When Hg1 Yb1 (Pm-3m) is calculated with DFT (r2SCAN), the density of states at the Fermi energy including spin-orbit interaction is 1.66 per eV per atom.